Simulation summary

compound  symmetry  system  functional  remark  result
clean m-ZrO2(-111)  -  Ga atom (bonded to 3 C, and to O of the surface) of intact adsorbed GaMe3, θ = 0.75 nm⁻²  r2SCAN+rVV10  -  smallest bond length d(Ga–C) 1.98 Å; longest Ga–C bond length 2.01 Å; length of the Ga-O bond to the substrate 2.01 Å; height above the topmost non-hydrogen atom of the adsorbate-free surface 1.4 Å
hafnon (HfSiO4)  -  defect pair of a Ti-for-Hf substitution and a P-for-Si substitution, charge -3, spin 1, about C1 symmetry, nucleus: Si with 4 O at 1.65 to 1.74 Å and 1 P at 2.33 Å, 3.53 Å from the atom with the most spin  DFT-HSE06  the isotropic part lacks core polarization  ²⁹Si isotropic hyperfine coupling constant -5.53 MHz; b(²⁹Si) (A∥ = a + 2b) -0.36 MHz
AlN(0001) surface with three F atoms per four surface Al atoms  -  surface Al atom (bonded to 3 N, and to Cl of the adsorbate; 1.8 Å below the adsorbate-free surface's top heavy atom; one of 2 alike) beside intact adsorbed SiH2Cl2, θ = 1.00 nm⁻²  HSE06 ΔSCF on r2SCAN+rVV10 geometries  its lab check passed, but had no case like this; the slab has an unscreened polarization field; the slab's own field lowers the top's lines by roughly 0.55 eV against the substrate's; at best metastable, as a reacted form is lower; a bond of the surface opens  ΔBE(Al 2p3/2) vs. the substrate peak 0.40 eV
short-circuited W(110)/Hf0.5Zr0.5O2(001)/W(110) capacitor with a polar Pca2_1 film  -  8 cation planes thick, ordered alloy, bcc W strained to fit the film, abrupt single-domain model, polarization counted from cubic fluorite, with Ti in place of all the outermost cations at its top interface, polarized away from the top interface  r2SCAN+rVV10  not checked against measurements  internal electric field along the film normal (positive along the polarization) 1.5 MV/cm
a-InGaZnO4 terminated by OH at an areal density of 6.9 nm⁻²  -  band of the symmetric N-C stretch of CH2 bonded to C and N (mixed with the N-Si stretch of SiH2 bonded to N and O; rock of CH3 bonded to C; the lower in wavenumber of 2 such; one mode per cell) at the reacting site before the step O-H* + O-SiH2(NEt2)* → (O)2SiH2* + HNEt2 (earlier: SiH2(NEt2)2 binds at O-H and loses NEt2 as HNEt2), 1.2 nm² supercell  r2SCAN+rVV10  such values missed their lab check in r2SCAN+rVV10; one small patch, and a learned potential made the glass  harmonic normal-mode frequency 662 1/cm
HfZrO4  Pc, #7  defect pair of a W-for-Hf substitution and a C-for-O substitution, polar orthorhombic phase, Hf and Zr in alternate (001) planes, charge 0, on the O site with 2 Hf at 2.04 to 2.13 Å and 1 Zr at 2.17 Å, atom: Hf with 6 O at 2.04 to 2.24 Å and 1 C at 2.28 Å, 2.3 Å from the defect  r2SCAN ΔSCF  such values missed their lab check, which had only other elements; the frozen core may make Hf's shifts 10 to 20% too large  EB(Hf 4f) − EB(Hf 4f, perfect crystal) -0.26 eV; initial-state contribution to the Hf 4f core-level shift relative to the perfect crystal -0.09 eV; final-state contribution to the Hf 4f core-level shift relative to the perfect crystal -0.17 eV
Ga-site vacancy close to the interface of SiO2 on the polar GaN faces  -  depth 0.6 Å in GaN, interface 1 = Ga-polar (0001) GaN meeting SiO2, 3 N + 1 O nearest neighbours  DFT-HSE06  one site in one model; this method missed its lab check  isotropic hyperfine coupling constant A_iso of the 14N nucleus with the most spin density, charge state -1 18.4 MHz
the gas-phase insertion GeCl4 + GeH2 → GeH2ClGeCl3  -  -  ωB97M-V//ωB97X-D3(BJ)  this method missed its lab check on activation energies  activation enthalpy at 298 K relative to the separated reactants on the singlet surface -5.2 kJ mol⁻¹
hydroxylated (0001) surface of α-Al2O3 with a bridging OH density of 15.3 nm⁻²  -  Cl atom (in Cl3W; bonded to W; accepting an H bond from O; one of 3 alike) of the adsorbed product of the step O-H* + O-WCl4* → (O)2WCl3* + HCl (earlier: WCl5 binds at O-H and loses Cl as HCl), θ = 0.73 nm⁻²  r2SCAN+rVV10  the product may have lower forms  interatomic distance between bonded Cl and W atoms 2.42 Å; H···acceptor distance of the hydrogen bond accepted from O 2.12 Å; height above the topmost non-hydrogen atom of the adsorbate-free surface 2.6 Å
diamond-cubic Ge  Fd-3m  interstitial B, charge -1  DFT-r2SCAN  rough, as its electronic state depends on the k-points  smallest eigenvalue of the on-site force-constant matrix of B 7.6 eV/Å²; intermediate principal on-site spring constant k_mid of boron 7.9 eV/Å²; on-site force constant of B along the stiffest direction 20.5 eV/Å²
a single Pt adatom on Mo(110) under 3% of biaxial compression  -  -  DFT-PBEsol  the same calculation in r2SCAN+rVV10 missed its lab check on metal adatoms  adatom adsorption energy E_ads (gas-phase atom as zero, negative if bound) -6.872 eV
4H-SiC  -  defect pair of a Ti-for-Si substitution and a Be-for-Si substitution, 4H polytype, charge -1, spin 1/2, on the hexagonal site of Si and the quasi-cubic site of Si, about C1 symmetry, nucleus: Si with 4 C at 1.86 to 1.90 Å, 1.86 Å from the atom with the most spin, the 3rd highest in isotropic coupling's size of 3 such  r2SCAN on HSE06 geometries  -  Voronoi spin population of the atom 0.002 electrons
a-In–Ga–Zn–O with cation ratio In:Ga:Zn = 2:1:3  -  Zn atom (bonded to 4 O at 1.95 to 2.04 Å), quenched, defect-free, sample ID 6  LAK on r2SCAN geometries  such values missed their lab check; a learned potential made the glass  ⁶⁷Zn quadrupole coupling constant (C_Q) 20.3 MHz
bulk CuCl crystal  F-43m  etch reaction CuCl(s) + H2(g) → CuH(g) + HCl(g)  r2SCAN+rVV10  -  net reaction energy per atom removed 3.69 eV
SiO2 (amorphous, dried, strained and exposed Si, free OH: 1.4/nm²)  -  C atom (in C2H6N; bonded to 3 H and N; one of 2 alike) of reacted Ta(NMe2)5 (split into C8H24N4Ta (on O) and C2H6N (on Si)), θ = 0.69 nm⁻²  HSE06 ΔSCF on r2SCAN+rVV10 geometries  not checked against measurements; one small patch, and a learned potential made the glass; the surface is metastable, as it has a lower form; other products may be lower  C 1s binding energy shift with respect to C bonded to 3 H and N in gaseous pentakis(dimethylamido)tantalum 0.92 eV
bare Ir(111)  -  band of the symmetric C-H stretch of CH2 bonded to C and Ir (one mode per cell) at the reacting site after the step ZnEt* → Zn* + Et* (earlier: ZnEt2 dissociates at its bond to Et), 1.0 nm² cell  rev-vdW-DF2  such values missed their lab check in r2SCAN+rVV10; the product may have lower forms  harmonic normal-mode frequency 2917 1/cm